DFT results

## BrCu₂I [No. 122]
derived from VASP (r2SCAN) and from the RPA on formation and cohesion (on r2SCAN's orbitals) results
excess of the RPA's formation energy over the functional's: -0.13 eV per atom

## rocksalt iron monohydride
r2SCAN meta-GGA results
volume: 6.8 Å³/atom

## Sn₂V₂Zn [No. 27]
r2SCAN meta-GGA results
density: 7.35 g/cm³
energy above competing phases: 70 meV/atom
cohesive energy: 3.51 eV/atom
states at Fermi level: 0.47 per eV per atom

## Ag₂RhSe₅Si [No. 4]
r2SCAN+rVV10 results
magnetic moment: 0.00 μB/atom

## NiO₅Sr₄ [No. 166]
r2SCAN+U results
density: 5.34 g/cm³
energy above competing phases: 109 meV/atom

## Cs₄NNaPbS₃ [No. 2]
r2SCAN meta-GGA results
theoretical band gap: 0.82 eV

## Bi₂O₆Ru [No. 15], (001) surface plane
r2SCAN meta-GGA results
remark: perhaps lowered by a distortion
surface energy: 0.89 J/m2

## FeIrSiTi [No. 216]
r2SCAN meta-GGA results
magnetic moment: 0.00 μB/atom

## Al₃FeRh₂ [No. 123]
r2SCAN meta-GGA results
largest atomic moment: 2.14 μB
magnetisation: 0.00 T
size of the spin polarisation at Fermi level: 0.00 %
lead of parallel spins over the best other order: -19 meV per magnetic atom

## RuSiO5 [C2/c]
r2SCAN+rVV10 results
formation energy: -1.61 eV/atom

## CuIr₂LiMn₄Pt₄ [No. 123], double counting: fixed, kelvin: 600
r2SCAN+DMFT at 600 K with a fixed double counting, paramagnetic results
paramagnet's gap by DMFT: 0.0 eV
largest instantaneous local moment along one axis by DMFT: 3.68 μB

## AsPd₈ [No. 65]
r2SCAN meta-GGA results
volume: 15.5 Å³/atom